Task: estimate the PBEsol result for the band of the umbrella of SiH3 bonded to Si (one mode per cell) at the reacting site after the step Si2H6(g) → Si2H5* + H* (at two bonded surface atoms (bare Si and bare Ge)) on otherwise H-covered Si(110) (1.3 nm² cell) (remark: not checked against measurements; the product may have lower forms).
Answer: infrared intensity I⊥ (per cell, field perpendicular to the surface plane) 27 km/mol

Task: estimate the HISS result for C on O's site next to interstitial H in HfZrO4 [Pc] (on the O site with 2 Hf + 1 Zr neighbours at a mean 2.11 Å, net spin 1 μB at charge +2 and 0 μB at charge +1, in a metastable form at charge +1) (remark: it has rearranged away from the named sites; one charge is never the lowest (negative U); the host also self-traps holes; such values missed their lab check).
Answer: PL band width W(0 K) for hole capture by the +1 state 0.57 eV

Q: What does LAK on r2SCAN geometries give for an O atom (bonded to 4 In at 2.10 to 2.21 Å) in a-In–Ga–Zn–O with cation ratio In:Ga:Zn = 10:1:1 (quenched structure 5, no defects) (remark: such values missed their lab check; a learned potential made the glass; the sign means little, as η is near 1)?
A: The ¹⁷O quadrupole coupling constant (C_Q) is 2.09 MHz.

Q: What does r2SCAN with a full core hole give for the mean spectrum of 64 random O atoms in amorphous indium-zinc oxide (2:1 In:Zn) (1 eV-broadened spectrum of the pristine material, energy-calibrated to the exp. ZnO peak) (remark: such values missed their lab check; a learned potential made the glass)?
A: The leading-edge position of the O K-edge XAS at σ_abs = 0.25 Mb is 531.52 eV, the O K-edge absorption centroid position in the 528–548 eV window is 538.32 eV, the E_peak (O K-edge XAS, peak 1 of 2) is 533.4 eV and the photon energy of O K-edge absorption peak 2 of 2 is 537.0 eV.

Task: estimate the PBEsol result for the band of the O-H stretch of OH bonded to Si (2 modes per cell) at the reacting site after the step O-H* + O-MoOCl3* → (O)2MoOCl2* + HCl (earlier: MoOCl4 binds at O-H and loses Cl as HCl) on OH-terminated amorphous SiO₂ (4.1 OH nm⁻²) (simulation cell of 1.5 nm²) (remark: not checked against measurements; one small patch, and a learned potential made the glass; another conformer than in r2SCAN+rVV10; the product may have lower forms; rough, from few k-points).
Answer: IR band intensity per simulation cell (sum over both field directions parallel to the surface) 160 km/mol

Task: estimate the HSE06 result for a complex of substitutional nitrogen on the oxygen site and substitutional nitrogen on the oxygen site in monoclinic IGZO [No. 10] (Ga and Zn ordered in rows, charge +2, spin 1, on the O site with 2 Ga and 2 Zn at a mean 1.99 Å and the O site with 3 In and 1 Zn at a mean 2.12 Å, about C1 symmetry, nucleus: In with 5 O at 2.08 to 2.31 Å and 1 N at 2.22 Å, 2.22 Å from the atom with the most spin) (remark: the ground state is unsure).
Answer: quadrupolar coupling constant CQ of ¹¹⁵In 154 MHz, quadrupole asymmetry parameter 0.58, N↑ − N↓ in the atom's Voronoi cell 0.038 electrons, spin-up minus spin-down s occupation in the atom's PAW sphere 0.016 electrons, integrated p spin density inside the atomic PAW sphere 0.020 electrons and d contribution to the site's PAW-sphere spin magnetisation 0.012 electrons

Q: What does DD-PBE0 on r2SCAN+rVV10 geometries give for Ba5Sn4O13 [I4/mmm]?
A: The calculated band gap Eg is 3.36 eV.

Q: What does HSE06 give for Si_Ge point defect in unsupported puckered 2D GeSe (remark: not checked against measurements)?
A: The formation energy when neutral (from diamond-structure Si and diamond-structure Ge) is 0.49 eV.

Q: What does PBEsol on HSE06 geometries give for a complex of substitutional silver on the zinc site and a zinc vacancy defect in zinc oxide (charge 0, spin 1/2, about Cs symmetry, nucleus: Ag with 4 O at 1.89 to 2.29 Å, part of the defect, 4.58 Å from the atom with the most spin) (remark: transition-metal guests' couplings missed their lab check; not a gapped ground state in this method)?
A: The isotropic hyperfine coupling constant of ¹⁰⁷Ag is 4.92 MHz and the anisotropic ¹⁰⁷Ag hyperfine constant b (A∥ = a + 2b) is -0.49 MHz.

Task: estimate the LAK on r2SCAN geometries result for an O atom (bonded to 3 Ga; 2.59 Å from the defect) at interstitial H (charge -1; as a hydroxyl; nearest metals Zn at 2.4 Å, Ga at 2.4 Å, Ga at 2.4 Å, Ga at 2.5 Å and Ga at 2.7 Å) in a-In–Ga–Zn–O with cation ratio In:Ga:Zn = 1:4:1 (remark: such values missed their lab check; a learned potential made the glass; metals trap two of the electrons, and in HSE06 such forms are almost never as stable as charge +1; includes a lasting rearrangement of the glass).
Answer: ¹⁷O quadrupole coupling constant (C_Q) 6.56 MHz

Task: estimate the r²SCAN result for substitutional gold on the zirconium site in monoclinic zirconium dioxide [No. 14] (spin-polarized, total moment 1 μB at charge state -2 and 0 μB at charge state -3, not the lowest-energy structure but a metastable one at charge state -3) (remark: this method missed its lab check).
Answer: trap level Et − Ev (−3/−2) 2.99 eV and trap depth Ec − Et (−3/−2) 1.17 eV

Q: What does r²SCAN give for an O vacancy with added H and OH near the interface of SiO2 on Si(001) (model 3) (1.8 Å into the amorphous SiO2 from interface 1) (remark: one site in one model; its depth differs with its charge; this method missed its lab check)?
A: The O–H bond length in charge state 0 is 0.966 Å, the harmonic O-H stretching-mode wavenumber (q = 0) is 3697 1/cm, the anharmonic O-H stretch LVM frequency, charge state 0 is 3487 1/cm, the harmonic ν̃(O–D) for defect charge 0 is 2691 1/cm and the O-D local vibrational mode (LVM) frequency with anharmonic correction, charge state 0 is 2580 1/cm.

Task: estimate the r2SCAN with HSE06 band edges result for Re on Ga's site in Ga3AlP4 [P-43m] (an ordered alloy) (remark: spin-orbit coupling matters here, and is left out; less sure for a partly filled d or f shell).
Answer: trap level Et − Ev (0/+1) 0.64 eV, trap depth Ec − Et (0/+1) 1.65 eV, trap level Et − Ev (−1/0) 1.88 eV and trap depth Ec − Et (−1/0) 0.41 eV

Q: What does HSE06 ΔSCF on r2SCAN geometries give for Ge on Al's site next to Hf on Al's site in alpha-Al2O3 [R-3c] (charge 0, atom: Hf with 6 O at 2.04 to 2.12 Å and 1 Ge at 2.56 Å, part of the defect) (remark: such values missed their lab check, which had only other elements; the frozen core may make Hf's shifts 10 to 20% too large)?
A: The Hf 4f core-level shift with respect to Hf_Al in the +1 charge state is -1.75 eV.

Task: estimate the LAK on r2SCAN geometries result for an H atom (of a hydroxyl; nearest O at 0.969 and 2.23 Å; its O has Ga at 1.88 Å (which has 5 O), Zn at 2.01 Å (3 O)) at interstitial H (charge -1; as a hydroxyl; nearest metals Ga at 2.4 Å, Zn at 2.5 Å, Zn at 3.1 Å, Ga at 3.1 Å and Zn at 3.2 Å) in amorphous gallium-zinc oxide (2:1 Ga:Zn) (remark: such values missed their lab check, which had only other elements; a learned potential made the glass; it may ionize in a larger cell; metals trap two of the electrons).
Answer: ²H quadrupole coupling C_Q (eQV_zz/h) 0.288 MHz and η (EFG) 0.06

Task: estimate the transition-state theory on RPBE//r2SCAN+rVV10 result for the etch step CH3F(g) → CH3 (on 1 Sb) + F (on 1 Ga) (CH3F breaking its C-F bond) on clean (110) facet of GaSb (in-plane cell area of 1.58 nm²) (remark: not checked against measurements).
Answer: log10 of the reaction rate per free site in s⁻¹ from the gas phase at 1 Torr and 25 °C -13.3, log10 of the reaction rate per free site in s⁻¹ from the gas phase at 1 Torr and 250 °C -6.8 and log10 of the reaction rate per free site in s⁻¹ from the gas phase at 1 Torr and 600 °C -3.1

Q: What does BEEF-vdW on rescaled rev-vdW-DF2 geometries give for interstitial nitrogen in the subsurface region of stepped Ir(211) (most favorable subsurface site in the top 2.15 Å for the most weakly adsorbed atom at a coverage of 9.6 N atoms per nm² (7 per supercell), the rest left on the surface) (remark: the same calculation in rev-vdW-DF2 missed its lab check on pure metals; reference state: metastable, as a structure with two adatoms bonded lies lower)?
A: The energy relative to the adsorbed state N* is 1.07 eV.

Task: estimate the r2SCAN+rVV10 result for a surface Ru atom (bonded to 9 Ru, and to Cl of the adsorbate; level with the adsorbate-free surface's top heavy atom; one of 5 alike) beside the adsorbed product of the step SiCl4 → SiCl3* + Cl* on clean Ru(0001) (adsorbed at an areal density of 0.99/nm²) (remark: the product may have lower forms).
Answer: shortest Ru–Ru bond length 2.56 Å, largest bonded Ru–Ru distance 2.74 Å and ruthenium–chlorine bond distance to the adsorbate 2.49 Å

Q: What does PBEsol on rescaled r2SCAN geometries give for interstitial nitrogen (Nᵢ) diffusion in tetragonal tungsten disilicide [No. 139] (remark: not checked against measurements)?
A: The classical energy barrier to three-dimensional migration (no ZPE) is 1.69 eV and the Em for 3D diffusion (incl. r2SCAN ZPE) is 1.64 eV.

Task: estimate the HSE06 ΔSCF on r2SCAN geometries result for a Ga atom (neighbours O at 1.86, 1.88, 2.00 and 2.01 Å; H at 1.90 Å; nearest metal In at 3.17 Å; 1.9 Å from the defect) at an O vacancy holding one H (charge +1; as H on metal; the missing O was bonded to 2 In and 1 Ga; nearest metals Ga at 2.0 Å, In at 2.1 Å, In at 2.2 Å, In at 3.4 Å and In at 3.6 Å) in amorphous In-Ga oxide (In:Ga = 2:1) (remark: not checked against measurements; a learned potential made the glass; includes a lasting rearrangement of the glass; without the cell's charged background, about 0.2 eV higher per unit of positive charge).
Answer: ΔEB(Ga 2p) with respect to the pristine-film Ga average 0.48 eV

Q: What does optB88-vdW//rev-vdW-DF2 give for adsorbed Ti(CH₂)(CH₃) on Si/Ti-terminated Ti₅Si₃(0001) (remark: the same calculation in rev-vdW-DF2 missed its lab check; the program warned about an electronic state; some starts fell apart, so it may be short-lived)?
A: The reaction energy of formation from solid titanium, gaseous CH₄ and gaseous H₂ is 0.12 eV.

Task: estimate the ωB97X-D3(BJ) result for the transition state of the gas-phase abstraction Ir(EtCp)(CO)2 + O → Ir(cyclo[C(CH2CH2)CHCHCHCH])(CO)2 + OH (S = 1 pathway).
Answer: breaking C–H bond length 1.34 Å, MBO(C–H) for the breaking bond 0.51, incipient O–H bond distance 1.16 Å and Mayer's bond order for the nascent oxygen-hydrogen bond 0.55

Task: estimate the DD-PBE0 on HSE06 geometries result for a complex of substitutional oxygen on the nitrogen site and substitutional yttrium on the aluminum site in aluminum nitride (charge 0, spin 1/2, about C1 symmetry, nucleus: N with 4 Al at 1.87 to 1.90 Å, 1.9 Å from the atom with the most spin) (remark: this charge is never the stable one).
Answer: a_iso(¹⁴N) 35.9 MHz, ¹⁴N dipolar HFCC A_dip (A∥ = A_iso + 2A_dip) 2.17 MHz, e²Qq/h (¹⁴N) -0.20 MHz and N↑ − N↓ in the atom's Voronoi cell 0.061 electrons

Task: estimate the HSE06 on r2SCAN geometries result for a Zn atom (bonded to 4 O and 1 H; to 5 O without the defect; 1.85 Å from the defect) at an O vacancy with one H 3.9 Å away (charge -1; as H on metal; the missing O was bonded to 1 Ga and 3 Zn; the metals nearest to the vacant site are Ga at 1.6 Å, Zn at 1.6 Å, Ga at 2.0 Å, Ga at 3.2 Å and Ga at 3.3 Å) in a-In–Ga–Zn–O with cation ratio In:Ga:Zn = 1:3:2 (remark: such values missed their lab check; a learned potential made the glass; it may ionize in a larger cell; metals trap two of the electrons, and in HSE06 such forms are almost never as stable as charge +1).
Answer: QCC C_Q for Zn-67 -27.9 MHz